Simulation summary

r2SCAN+rVV10 run on TiO2 (rutile), (111) film at +3% biaxial strain, space group Cc, the ideal rutile cell's axes a ≤ b (remark: not checked against measurements; functionals disagree on how polar it is; the cell is polar, so this may be a frozen ferroelectric's response; undoped rutile TiO2 comes out much too soft) finished: P_ion (formal charges) = 10.7 μC/cm²
DFT (LDA) run on SrTiO3 with the perovskite structure, (110) film at +2% biaxial strain, space group Cc, pseudocubic axes a ≤ b (remark: not checked against measurements; the cell is polar, so this may be a frozen ferroelectric's response; its symmetry isn't settled; omits the quantum motion that keeps real SrTiO3 non-polar) finished: P_ion (formal charges) = 16.1 μC/cm²
r2SCAN+rVV10 run on Ruddlesden-Popper Sr3Ti2O7 supercell (2 f.u.) in which Ca replaces 4 of the Sr atoms, lowest arrangement found, stress-free, space group Cmc21, the ideal Ruddlesden-Popper cell's axes a ≤ b (remark: not checked against measurements; the cell is polar, so this may be a frozen ferroelectric's response; includes local shifts around the defects) finished: P_ion (formal charges) = 8.4 μC/cm²
DFT (LDA) run on rutile TiO2 with 1 Y for Ti and 1 Ta for Ti in 16 formula units, lowest arrangement found, stress-free, space group Cm, the ideal rutile cell's axes a ≤ b (remark: not checked against measurements; the rutile cell can't hold a distortion that may lower it; functionals disagree on how polar it is; the cell is polar, so this may be a frozen ferroelectric's response; undoped rutile TiO2 comes out much too soft; includes local shifts around the defects) finished: P_ion (formal charges) = 3.9 μC/cm²
DFT-PBEsol run on rutile TiO2 with 1 Sn for Ti in 8 formula units, (101) film clamped to the lattice of SnO2, space group P1, the ideal rutile cell's axes (remark: not checked against measurements; for one orientation of the dopants; the cell is polar, so this may be a frozen ferroelectric's response; undoped rutile TiO2 comes out much too soft; includes local shifts around the defects) finished: P_ion (formal charges) = 7.4 μC/cm²
r2SCAN+rVV10 run on perovskite SrTiO3:Mg (1 Mg_Sr per 8 f.u.), stress-free, space group Amm2, pseudocubic axes a ≤ b ≤ c (remark: not checked against measurements; the cell is polar, so this may be a frozen ferroelectric's response; omits the quantum motion that keeps real SrTiO3 non-polar; includes local shifts around the defects) finished: P_ion (formal charges) = 29.3 μC/cm²
r2SCAN+rVV10 run on Sn-substituted rutile TiO2 (4 Sn_Ti per 8-f.u. cell), single stress-free SQS cell, Cm, axes as in undistorted rutile, a ≤ b (remark: not checked against measurements; the cell is polar, so this may be a frozen ferroelectric's response; undoped rutile TiO2 comes out much too soft; includes local shifts around the defects) finished: P_ion (formal charges) = 6.1 μC/cm²
DFT-PBEsol run on perovskite BaTiO3:Ca (5 Ca_Ba per 8 f.u.), single quasirandom supercell optimized at zero stress, Pmm2, pseudocubic axes ordered a ≤ b ≤ c (remark: not checked against measurements; the perovskite cell's tilts and polarity may come from its cation order; the cell is polar, so this may be a frozen ferroelectric's response; includes local shifts around the defects) finished: P_ion (formal charges) = 37.2 μC/cm²